DFT results

- Rh1 Zn1 Zr1 (#189): r2SCAN meta-GGA resistivity times mean free path along worst axis 18.8 ×10⁻¹⁶ Ω m²
- Ba1 F8 Hg2 Zn1 (#10): HSE06 hybrid DFT theoretical least direct gap 3.84 eV, theoretical band gap with spin-orbit coupling 3.58 eV, theoretical least direct gap with spin-orbit coupling 3.75 eV
- CaInGa (P-6m2): r2SCAN meta-GGA interband ε2 (3 eV) 17, interband ε2 (5 eV) 4.1
- Am2 Ce1 N3 (#71): r2SCAN meta-GGA volume 15.9 Å³ per atom
- O6 Os1 Sr1 Ti1 (#5): HSE06 hybrid DFT theoretical band gap 1.73 eV
- Cr1 Mg30 Mn1 O32 (#123): r²SCAN+U site moments (Mn) 4.20 μB, site moments (Cr) 3.17 μB
- Suzuki phase Na6MnCl8: r²SCAN+U mean Bader charge (Na) 0.88 e, mean Bader charge (Mn) 1.45 e, mean Bader charge (Cl) -0.84 e
- Au2 Ni1 Sn2 (#141): r2SCAN meta-GGA wavelength (dip in reflectance) 430 nm, reflectance (dip in reflectance) 54 %
- Ba2NiCoN2 (Pmmm): r2SCAN meta-GGA quadrupole coupling size (Ni) 4.47 MHz, highest NQR line (Ni) 2.54 MHz, field gradient Vzz (Co) -4.20 ×10²¹ V/m², field gradient's asymmetry (Co) 0.02, quadrupole coupling size (Co) 42.6 MHz, highest NQR line (Co) 9.14 MHz
- Ca2 Sc3 Sn4 (#14): r2SCAN meta-GGA electrons per atom (filled shells, Sc 3d) 1.8, band centre from the Fermi level (filled shells, Sc 3d) -1.67 eV, electrons per atom (filled shells, Sn 5s) 1.5, band centre from the Fermi level (filled shells, Sn 5s) -7.57 eV, electrons per atom (filled shells, Sn 5p) 3.5, band centre from the Fermi level (filled shells, Sn 5p) -2.22 eV
- Mg3TeSe2 (Cc): r²SCAN+rVV10 mean Bader basin volume (Mg) 7.1 Å³, mean Bader basin volume (Te) 55.6 Å³, mean Bader basin volume (Se) 46.5 Å³
- Ga2 Mg3 Pt1 Y3 (#189): r2SCAN meta-GGA volume 22.1 Å³ per atom
- Hg1 Np1 O8 S2 (#164): r²SCAN+rVV10 formation energy -1.78 eV per atom
- C2 Cr1 Ga2 V3 (#156): r2SCAN meta-GGA largest spin moment within a sphere 1.56 μB
- Fr1 Li1 Mg1 S2 (#119): r²SCAN+rVV10 shifted to the HSE06 gap onset of direct absorption at 1 per μm 4.29 eV, theoretical onset above band gap 0.06 eV, onset of direct absorption at 10 per μm 5.32 eV, direct absorption at 589 nm 0.00 per μm, efficiency of an ideal solar cell 0.5 μm thick by direct absorption 0.0 %
- Li3Au3In2 (R3m): r2SCAN meta-GGA states at the Fermi level 0.27 per eV per atom